Calculations on the reaction O-H* + O-Ru(C5H5)* → (O)2Ru* + CpH (later ligand exchange; following O-H* + RuCp2 → O-Ru(C5H5)* + CpH; the grafted Ru is bonded to one O and one OH of the surface) on amorphous SiO2 with a surface OH concentration of 4.1 per nm² (1.45 nm² supercell) with RPBE//r2SCAN+rVV10 (remark: not checked against measurements; may be largely strain; one patch of a glass that a learned potential made) yield a reaction energy (to the separated products) of 2.95 eV, a reaction energy (to the adsorbed products, before desorption) of 0.95 eV and a desorption energy of the gaseous product of 2.00 eV.
Calculations on initially bare cubic TaN(100), after replacing 1.3 N per nm² by O (0.77 nm² cell) with r2SCAN+rVV10 (remark: a rebuilt layer, which a real surface needn't reach; from a provisional projection; r2SCAN+rVV10's magnetism here may be an artefact; the starting surface has a lower form) yield a mean ICOHP of the intact back bonds to N before the modification (surface Ta bonded to 1 O of the added atoms) of -3.91 eV and a mean ICOHP of the intact back bonds to N after the modification (surface Ta bonded to 1 O of the added atoms) of -3.97 eV.
Calculations on cyclo[CH(SiCl3)CHCHCHCH]* dissociation to (Cp)* and SiCl3* over the Si-terminated hexagonal MoSi2(10-11) surface with rev-vdW-DF2 yield a Si-C distance in the transition state (breaking bond) of 2.80 Å, a magnitude of the transition state's imaginary frequency (rigid slab) of 110 cm-1, a net Bader charge on the adsorbate in the transition state of -1.34 e and a zero-point correction to the forward barrier of -0.07 eV.
With rev-vdW-DF2, we obtain for the splitting of surface-bound SiN into adsorbed nitrogen and silicon atoms on Rh(111) (remark: not checked against measurements) a reaction energy (each species adsorbed separately) of -0.53 eV.
Calculations on sub-stoichiometric tetragonal HfO2 (P42/nmc) with 1.56% uncompensated vacancies on O sites (epitaxially constrained to the polar phase's -2% biaxially strained (001) plane, in its own most stable orientation, Hf32O63 cell) with LDA (remark: not checked against measurements) yield a shortest edge of the pseudocubic cell of 4.877 Å, a middle edge of the pseudocubic cell of 5.078 Å and a longest edge of the pseudocubic cell of 5.118 Å.
With LAK on r2SCAN geometries, we obtain for an O atom (bonded to 4 In at 2.16 to 2.35 Å) in amorphous In-Ga-Zn oxide (In:Ga:Zn = 5:1:3) (defect-free, quenched sample 1) (remark: such values missed their lab check; a learned potential made the glass) a quadrupole coupling C_Q of ¹⁷O of -2.21 MHz.
Calculations on the point defect N_O in o-HfO2 [Pca2_1] (charge +2, spin 1/2, on the O site with 3 Hf at a mean 2.10 Å, about C1 symmetry, nucleus: Hf with 6 O at 2.05 to 2.20 Å and 1 N at 2.20 Å, 2.2 Å from the atom with the most spin) with r2SCAN on HSE06 geometries (remark: the electron may be partly the host's own) yield a net spin on the atom (in its Voronoi cell) of -0.009 electrons.
With HISS, we obtain for substitutional Sn on an In site near the amorphous HfO2/amorphous In3GaZn2O8 interface (within non-crystalline In3GaZn2O8, 3.1 Å from interface no. 1) (remark: one site in one model; shallow levels aren't counted) a stable charge across the gap of amorphous In3GaZn2O8 of 1 e.
With PBEsol ΔSCF on r2SCAN+rVV10 geometries, we obtain for a C atom (in C5H13AlO; bonded to H, O and 2 C) of reacted AlMe2(OiPr) (inserted into a surface Ge-Si bond) on hydrogen-passivated Si0.5Ge0.5(100)-2×1 surface (one H on each dimer atom) (at a coverage of 0.82/nm²) (remark: its lab check passed, but had no case like this; one random arrangement of the alloy; other products may be lower; less sure, as electrons probably drifted into a level that the hole pulls down) a core-level C 1s binding energy (from the vacuum level of the adsorbate-free surface, calibrated to one measured line) of 291.75 eV.
Calculations on SrTiO3 (perovskite, 8 f.u.) with Ca-for-Ti substitution (×1) and O vacancy (×1) (most favorable arrangement found, P1 symmetry, no external stress) with r2SCAN+rVV10 (remark: not checked against measurements) yield an effective coordination number of Ti of 5.5, a largest displacement of Ti from its ideal site of 0.18 Å, a mean bond length of Ca of 2.152 Å, a shortest bond of Ca of 2.143 Å, an effective coordination number of Ca of 5 and a largest displacement of Ca from its ideal site of 0.10 Å.
Calculations on P on Te's site in alpha-TeO2 [P41212] (with the pure elements as reservoirs) with rev-vdW-DF2 with HSE06 band edges (remark: not checked against measurements) yield a formation energy with Fermi level in mid gap of -2.04 eV and a most stable charge with Fermi level in mid gap of 1 e.
Calculations on N_O in amorphous In-Ga-Zn-O (In:Ga:Zn = 2:1:2) with HSE06 (relaxed in HSE06) (remark: a learned potential made the glass; not checked against measurements, and a related check on crystals missed) yield a standard deviation over sites of the transition level (+1/-1) of 0.25 eV, a standard deviation over sites of the transition level (0/-1) of 0.35 eV, a standard deviation over sites of the transition level above valence band (+1/-1) of 0.28 eV and a standard deviation over sites of the transition level above valence band (0/-1) of 0.37 eV.